Calculated properties

With WC, we obtain for CsAlSe$_2$ (No. 15) a conduction-band effective mass of 0.27 mₑ.
With PBEsol, we obtain for MgCd2Hf3N6 (P31m) a conduction-band effective mass of 0.28 mₑ.
Calculations on Na2ZnSnSSe3 (Cm) with PBEsol (remark: doubtful: the gap is so narrow that the bands may be inverted) yield a conduction-band effective mass of 0.16 mₑ.
With PBEsol, we obtain for BaSr$_4$Nb$_4$O$_{15}$ (No. 156) a conduction-band effective mass of 0.83 mₑ.